| compound | system | theory | remark | result |
|---|---|---|---|---|
| isolated neutral O–Zr atom pair | lowest electronic state found, relative to the separate atoms | scalar-relativistic MP2 | not checked against measurements | two-body interaction energy at 0.8 Å separation 122.0 eV; two-body interaction energy at 0.9 Å separation 67.14 eV; two-body interaction energy at 1 Å separation 35.89 eV; two-body interaction energy at 1.1 Å separation 17.72 eV; two-body interaction energy at 1.2 Å separation 6.581 eV; two-body interaction energy at 1.3 Å separation -0.429 eV |
| isolated neutral Be–Lu atom pair | lowest electronic state found, relative to the separate atoms | scalar-relativistic LDA | not checked against measurements | two-body interaction energy at 0.15 Å separation 8509.3 eV; two-body interaction energy at 0.2 Å separation 4700.9 eV; two-body interaction energy at 0.25 Å separation 2840.3 eV; two-body interaction energy at 0.3 Å separation 1842.6 eV; two-body interaction energy at 0.35 Å separation 1252.5 eV; two-body interaction energy at 0.4 Å separation 874.6 eV |
| isolated neutral Sn–La atom pair | lowest electronic state found, relative to the separate atoms | scalar-relativistic PBE0 | not checked against measurements | two-body interaction energy at 0.35 Å separation 10071.7 eV; two-body interaction energy at 0.4 Å separation 7025.3 eV; two-body interaction energy at 0.45 Å separation 5026.7 eV; two-body interaction energy at 0.5 Å separation 3687.8 eV; two-body interaction energy at 0.6 Å separation 2028.6 eV; two-body interaction energy at 0.7 Å separation 1205.2 eV |
| an isolated pair of neutral Sb and W atoms | lowest electronic state found, relative to the separate atoms | scalar-relativistic MP2 | not checked against measurements; lacks spin-orbit coupling, which matters here | two-body interaction energy at 1.8 Å separation 7.320 eV; two-body interaction energy at 2 Å separation 0.894 eV; two-body interaction energy at 2.2 Å separation -1.482 eV; two-body interaction energy at 2.4 Å separation -2.122 eV |
| isolated neutral Rb–Au atom pair | lowest electronic state found, relative to the separate atoms | scalar-relativistic ωB97M-V | not checked against measurements | two-body interaction energy at 0.8 Å separation 647.2 eV; two-body interaction energy at 0.9 Å separation 396.6 eV; two-body interaction energy at 1 Å separation 246.3 eV; two-body interaction energy at 1.1 Å separation 155.7 eV; two-body interaction energy at 1.2 Å separation 100.1 eV; two-body interaction energy at 1.3 Å separation 65.02 eV |
| isolated neutral Cu–Rb atom pair | lowest electronic state found, relative to the separate atoms | scalar-relativistic LDA | not checked against measurements | two-body interaction energy at 1.2 Å separation 43.40 eV; two-body interaction energy at 1.3 Å separation 27.31 eV; two-body interaction energy at 1.4 Å separation 16.98 eV; two-body interaction energy at 1.5 Å separation 10.34 eV; two-body interaction energy at 1.6 Å separation 6.087 eV; two-body interaction energy at 1.8 Å separation 1.571 eV |
| isolated neutral Si–Au atom pair | lowest electronic state found, relative to the separate atoms | scalar-relativistic Hartree-Fock | not checked against measurements | two-body interaction energy at 1.2 Å separation 50.63 eV; two-body interaction energy at 1.3 Å separation 32.08 eV; two-body interaction energy at 1.4 Å separation 20.25 eV; two-body interaction energy at 1.5 Å separation 12.45 eV; two-body interaction energy at 1.6 Å separation 7.363 eV; two-body interaction energy at 1.8 Å separation 1.898 eV |
| an isolated pair of neutral Mg and Rh atoms | lowest electronic state found, relative to the separate atoms | scalar-relativistic LDA | not checked against measurements | two-body interaction energy at 1.1 Å separation 54.19 eV; two-body interaction energy at 1.2 Å separation 33.44 eV; two-body interaction energy at 1.3 Å separation 20.47 eV; two-body interaction energy at 1.4 Å separation 12.44 eV; two-body interaction energy at 1.5 Å separation 7.427 eV; two-body interaction energy at 1.6 Å separation 3.956 eV |
| isolated neutral Ag–Re atom pair | lowest electronic state found, relative to the separate atoms | scalar-relativistic CCSD(T) | not checked against measurements; lacks spin-orbit coupling, which matters here | two-body interaction energy at 1.1 Å separation 161.7 eV; two-body interaction energy at 1.2 Å separation 103.2 eV; two-body interaction energy at 1.3 Å separation 66.81 eV; two-body interaction energy at 1.4 Å separation 43.92 eV; two-body interaction energy at 1.5 Å separation 29.08 eV; two-body interaction energy at 1.6 Å separation 19.25 eV |
| isolated neutral P–In atom pair | lowest electronic state found, relative to the separate atoms | scalar-relativistic Hartree-Fock | not checked against measurements | two-body interaction energy at 2 Å separation 1.540 eV; two-body interaction energy at 2.2 Å separation 0.206 eV |
| an isolated pair of neutral Y and Cd atoms | lowest electronic state found, relative to the separate atoms | scalar-relativistic CCSD(T) | not checked against measurements | two-body interaction energy at 3 Å separation -0.057 eV |
| an isolated pair of neutral Sr and Mo atoms | lowest electronic state found, relative to the separate atoms | scalar-relativistic Hartree-Fock | not checked against measurements | two-body interaction energy at 0.3 Å separation 9820.7 eV; two-body interaction energy at 0.4 Å separation 4668.7 eV; two-body interaction energy at 0.45 Å separation 3347.3 eV; two-body interaction energy at 0.5 Å separation 2388.2 eV; two-body interaction energy at 0.6 Å separation 1317.0 eV; two-body interaction energy at 0.7 Å separation 793.3 eV |